crystal  space group  theory  result
K3Bi2PaO9  P-3m1  r2SCAN shifted to the HSE06 gap  zero-frequency electronic refractive index 2.31; electronic part of the relative permittivity (ε_el) 5.35; real part of the complex refractive index at 589 nm 2.42; Δn(λ → ∞) 0.162; birefringence at 589 nm 0.005; absorption threshold for vertical transitions at α = 1 μm⁻¹ 1.26 eV
YIrZn11  C2/m  r2SCAN  wavelength of the reflectance dip 470 nm; R at the reflectance dip 53 %
Ga2Al2As2O9  Pbam  r2SCAN  ⟨q_Bader⟩(Ga) 2.00 e; ⟨q_Bader⟩(Al) 2.59 e; ⟨q_Bader⟩(As) 1.84 e; ⟨q_Bader⟩(O) -1.43 e
Na3BiSiO4(CO3)  P21/m  r2SCAN  r2SCAN E_g w/o SOC 3.77 eV
InV2O5  Cmcm  r2SCAN+U  11 component of the elastic stiffness tensor in Voigt notation 326 GPa; 12 component of the elastic stiffness tensor in Voigt notation 151 GPa; 13 component of the elastic stiffness tensor in Voigt notation 118 GPa; 22 component of the elastic stiffness tensor in Voigt notation 267 GPa; 23 component of the elastic stiffness tensor in Voigt notation 112 GPa; 33 component of the elastic stiffness tensor in Voigt notation 239 GPa
Hg2(HF2)F4  C2/m  r2SCAN  heat of formation -1.41 eV atom⁻¹
hafnium tetrabromide (HfBr4)  P2/c  r2SCAN+rVV10  ⟨q_Bader⟩(Hf) 2.28 e; ⟨q_Bader⟩(Br) -0.57 e
Ru5RhAl6  Cmmm  r2SCAN  mean Ru Bader volume 21.6 Å3; mean Rh Bader volume 21.0 Å3; mean Al Bader volume 4.9 Å3
Ba2ZnBi2  Ibam  GW (G0W0 from r2SCAN)  computed E_g (direct) 0.97 eV; quasiparticle renormalization factor Z at the VBM 0.76; QP renormalization factor Z_CBM 0.76
Hg2P2Se6  C2/c  r2SCAN+rVV10  computed E_g (direct) 1.44 eV; computed E_gap with SO coupling 1.37 eV
calcium ferrite (CaFe2O4)  Cmcm  r2SCAN+U  44 component of the elastic stiffness tensor in Voigt notation 103 GPa; 55 component of the elastic stiffness tensor in Voigt notation 82.4 GPa; 66 component of the elastic stiffness tensor in Voigt notation 78.3 GPa
Y5P4Se  Immm  r2SCAN  ⟨q_Bader⟩(Y) 1.84 e; ⟨q_Bader⟩(P) -1.93 e; ⟨q_Bader⟩(Se) -1.47 e
Rb2TlNpO6  I4/mmm  r2SCAN  E(VB) − E(VB−1) 0.00 eV
SnNb2F11  Ibam  r2SCAN  ⟨q_Bader⟩(Sn) 1.79 e; ⟨q_Bader⟩(Nb) 2.97 e; ⟨q_Bader⟩(F) -0.70 e
ScNi4Al8  I4/mmm  r2SCAN  DOS at E_F 0.34 per eV per atom
MoCoSi  Pnma  r2SCAN  heat of formation -0.41 eV atom⁻¹